First-principles data

Crystal, Space group, Method, Average volume per atom [Å³ per atom]
Sn2CGe, R3m, DFT (PBEsol), 19.7